Computed values

## AlBN2 (P3m1, #156), V_{Al}[0] center, biaxially strained by -1% in the (0001) plane, supercell of 36 atoms, pure-element chemical potentials
GGA-PBEsol results
energy of formation: 7.57 eV